DFT results

interstitial O near the interface of amorphous HfO2 on amorphous In3GaZn2O8, 5.4 Å into the amorphous In3GaZn2O8 from interface 2, bonded to 2 O at charge +2, bonded to 2 In + 1 Zn at charge -2 | HSE06 hybrid DFT (remark: one site in one model; a metastable level; the glass itself may hold the carrier; includes a wider rearrangement of the stack; the defect moves or rebonds away from this site; not converged with the cell's size; its depth differs with its charge; this method missed its lab check) | transition level above valence band of amorphous In3GaZn2O8 (0/-1) 1.65 eV | transition level below conduction band of amorphous In3GaZn2O8 (0/-1) 0.61 eV | transition level above valence band of amorphous HfO2 (0/-1) 1.83 eV | transition level below conduction band of amorphous HfO2 (0/-1) 3.73 eV | transition level above valence band of amorphous In3GaZn2O8 (-1/-2) 0.93 eV | transition level below conduction band of amorphous In3GaZn2O8 (-1/-2) 1.33 eV